At the SOGGA level, tetragonal V₂Pt₃Zn(1 0 1) surface in P4/mmm (10.6 Å thick film) (remark: doubtful: it includes the strain energy of another functional's geometry) shows a surface energy σ of 2.8 J m⁻².

According to HSEsol, orthorhombic TiV₅(1 0 0) surface in Cmmm (4.3 Å thick film) (remark: doubtful: it includes the strain energy of another functional's geometry) has a surface energy σ of 2.4 J m⁻².

According to HSE06, trigonal TaMoAs₂(10-10) surface in P-3m1 (5.7 Å thick film) (remark: doubtful: it includes the strain energy of another functional's geometry) has a surface energy σ of 1.3 J m⁻².

According to LDA, orthorhombic Rb₂PdO₂(0 1 0) surface in Immm (9.2 Å thick film) (remark: doubtful: it includes the strain energy of another functional's geometry) has a surface energy σ of 1.0 J m⁻².

According to MS-PBEl, orthorhombic MgTiAu₄(0 1 0) surface in Cmmm (17.2 Å thick film) (remark: doubtful: it includes the strain energy of another functional's geometry) has a surface energy σ of 1.6 J m⁻².

At the r2SCAN+rVV10 level, trigonal Ta₂Nb₂CN(11-20) surface in P3m1 (6.2 Å thick film) shows a surface energy σ of 3.5 J m⁻².

According to r2SCAN, cubic AgS₂(0 0 1) surface in Pa-3 (9.2 Å thick film) has a surface energy σ of 0.3 J m⁻².

At the HSE06 level, tetragonal IrNiSn₄(1 0 1) surface in P4/mmm (14.5 Å thick film) (remark: doubtful: it includes the strain energy of another functional's geometry) shows a surface energy σ of 0.8 J m⁻².

According to PBEsol, wurtzite-derived beryllium silicon nitride(0 1 0) surface (11.5 Å thick film) has a surface energy σ of 2.6 J m⁻².

According to PBEsol, monoclinic Fr₂Na₃Br₅(0 1 0) surface in C2/m (7.0 Å thick film) (remark: doubtful: the cell may not be fully relaxed) has a surface energy σ of 0.2 J m⁻².

According to r2SCAN+rVV10+SOC, the (100) surface of Ba2MgS2I2 in I4/mmm (9.9 Å film) (remark: doubtful: it includes the strain energy of another functional's geometry) has a surface energy σ of 0.5 J m⁻².

According to r2SCAN, monoclinic SrAg₃Ga₂(1 0 0) surface in C2/m (14.8 Å thick film) has a surface energy σ of 0.8 J m⁻².

According to vdW-DF3-opt1, trigonal YScPd₂Ga₂(11-20) surface in P-3m1 (6.6 Å thick film) (remark: doubtful: it includes the strain energy of another functional's geometry) has a surface energy σ of 1.7 J m⁻².

According to BEEF-vdW, monoclinic Ta₃WMo(0 0 1) surface in C2/m (11.1 Å thick film) (remark: doubtful: it includes the strain energy of another functional's geometry) has a surface energy σ of 3.5 J m⁻².

At the HISS level, the (010) surface of K2S2O5 in P21/m (6.1 Å film) (remark: doubtful: it includes the strain energy of another functional's geometry) shows a surface energy σ of 0.3 J m⁻².

According to MACE-MPA-0 (machine-learned potential), cubic platinum digermanide(3 1 1) surface in Fm-3m (9.0 Å thick film) has a surface energy σ of 1.0 J m⁻².